formula; system; functional; remark; Ea from the adsorbed state [eV]; transition-state energy referenced to the reactants at infinite separation [eV]
Cl-capped silicon (100)-(2×1) surface, one Cl on each atom of the dimers; reaction Cl* + SiH4 → H* + SiH3Cl, surface cell area 1.18 nm²; r²SCAN+rVV10; this method missed its lab check on barriers; 1.57; 1.44